## Pa-Zr compound PaZr2 in Cmcm
r2SCAN+rVV10 results
shear elastic modulus: 40 GPa
E: 106 GPa

## Y-Ni-Al compound YNi2Al3 in P6/mmm
r2SCAN results
bulk modulus B: 123 GPa

## Ti2SiC in P63/mmc, H_{i} defect
r2SCAN results
H binding energy (one added atom): -0.36 eV
effective volume of one added hydrogen atom: 1.3 Å^3
total magnetic moment of the cell with one extra H atom relative to the pristine cell: 0.00 μB

## Zr8CN2 in C2/m
r2SCAN results
E_f: -0.88 eV per atom

## CsCl-type ScAg
r2SCAN results
bulk modulus B: 90 GPa

## Ba-Pt-Sn compound BaPtSn3 in I4mm, face: (0 0 1)
r2SCAN+rVV10, with faces that a learned potential relaxed and DFT didn't results
nanoparticle formation energy ΔE_f at a size of 5 nm, using slab models relaxed only with a machine-learned interatomic potential: -0.576 eV per atom

## perovskite ScVO3
r2SCAN+U (on a learned potential's structures, which DFT didn't relax again where its forces were small, with any size correction from that potential's own relaxations) results
E_m (H_i, 3D): 0.825 eV

## lithium uranium oxide (LiU3O8) in Amm2
r2SCAN results
E_f: -3.38 eV per atom